Simulation summary

Formula  Symmetry  Case  Functional  Remark  Result
Nb5Mo4  P-3m1  (10-10) surface, 7.8 Å film  HSE12  doubtful: it includes the strain energy of another functional's geometry  surface energy 3.13 J/m^2
(010) AgBi2FO3 surface  P2_1/m  7.1 Å slab  HSE06  -  theoretical smallest valence-to-conduction band gap at the same k-point 3.666 eV
A-site-ordered perovskite AgCu3O12V4  -  -  PBEsol  doubtful: the cell and its end members may not have kept one structure  CuVO3–AgVO3 mixing energy (Im-3 endmembers as reference) -42.15 meV/atom
wolframite-type GaTaO4  P2/c  (001) surface, 7.4 Å film  SCAN+rVV10  -  VBM depth below vacuum 7.12 eV
C8MoNb2Ta5  C2/m  neutral B interstitial, relative to the pure elements, supercell of 32 atoms  mBEEF  doubtful: it includes the strain energy of another functional's geometry  defect formation energy 2.52 eV
Ba3WO6  C2/m  Rb substituting for Ba (5-fold site), 1 in 12  r2SCAN+rVV10  -  theoretical largest gap near EF 3.106 eV; theoretical energy gap between occupied and unoccupied states 0.000 eV
ScRuIn  -  (10-10) film, about 11 Å thick (on the ordered crystal's own axes), with Ge for the outermost In  optB88-vdW  -  density of electronic states g(E) within roughly 0.2 eV on either side of the Fermi level 0.719 states/eV per atom
C54 titanium disilicide  -  In on the Ti site, 1 out of 12  HLE17  -  density of electronic states g(E) within roughly 0.4 eV on either side of the Fermi level 0.403 states/eV per atom
inverse Heusler Fe2CoSi  F-43m  (110) surface, 3.9 Å film  r²SCAN  -  density of electronic states g(E) within roughly 0.2 eV on either side of the Fermi level 0.599 states/eV per atom; spin polarisation near the Fermi level -38.11 %; highest spin moment of any atom 2.995 Bohr magnetons
(11-20) BiKSeTe surface  R3m  6.6 Å slab  PBEsol  -  electron affinity (EA) 3.43 eV
Co3Si2  P-3m1  -  mBEEF  -  density of electronic states g(E) within roughly 0.4 eV on either side of the Fermi level 0.351 states/eV per atom
Ag4Ba2BiSn3  P-4m2  neutral Ba-on-Ag antisite (site 2 of 3), cell size N_atoms = 30  r²SCAN  -  density of electronic states g(E) within roughly 0.4 eV on either side of the Fermi level 0.449 states/eV per atom
CoFe3Ni6Pt2  Pm  -  r²SCAN  -  formation enthalpy -0.14 eV atom⁻¹
AlC3Ti2W2  P6_3mc  Ta on the Ti site (6-fold site), 6.25% Ta doping  rMS-RPBEl  -  density of electronic states g(E) within roughly 0.4 eV on either side of the Fermi level 0.296 states/eV per atom
Rb2TiF5  Immm  -  r2SCAN+D3(BJ)  doubtful: it includes the strain energy of another functional's geometry  formation enthalpy -3.39 eV atom⁻¹
(10-10) AlCr2 surface  P-3m1  7.0 Å slab  HSE06  -  density of electronic states g(E) within roughly 0.2 eV on either side of the Fermi level 0.588 states/eV per atom
hafnium silicate  I4_1/amd  Rh on the Hf site, 1 out of 8  TASK  -  total spin magnetic moment of the cell 0.998 Bohr magnetons; highest spin moment of any atom 0.663 Bohr magnetons
(100) Ga3Y4Zn surface  Imm2  4.0 Å slab  r2SCAN+rVV10  -  surface energy 1.40 J/m^2
BiSi2Ti5  Fmmm  Pb on the Si site, 1 out of 8  PBEsol  -  energy of substitution 2.69 eV
(100) As2FeRhSr surface  I-4m2  4.0 Å slab  PBEsol  -  total magnetic moment per atom 0.49 Bohr magnetons per atom
(100) F2HTl surface  I4/mcm  14.6 Å slab  PBEsol  -  VBM depth below vacuum 6.87 eV
NaCdSbS3  C2/c  -  LAK  doubtful: it includes the strain energy of another functional's geometry  formation enthalpy -0.87 eV atom⁻¹
strontium zinc oxide  R-3m  P on the O site, 1 out of 14  r²SCAN  -  energy of substitution 5.10 eV
S3Se2Te3Zn8  Pm  Sb on the Se site (site 2 of 2), 1 out of 4  AM05  doubtful: it includes the strain energy of another functional's geometry  energy of substitution 1.94 eV